Task: estimate the PET-MAD-S 1.6 (machine-learned potential) result for Ga3 In1 Sb4 (space group P3m1).
Answer: formation energy per atom -0.21 eV atom⁻¹

Q: What does rev-vdW-DF2 give for Pt1 S2 Se2 V1 (space group P3m1)?
A: The formation energy per atom is -0.59 eV atom⁻¹.

Task: estimate the PBE+D3(BJ) result for Al4 Te3 (space group R-3m).
Answer: formation energy per atom -0.10 eV atom⁻¹

Task: estimate the PET-OMat-S (machine-learned potential) result for BaCu2S2 (space group I4/mmm).
Answer: formation energy per atom -0.93 eV atom⁻¹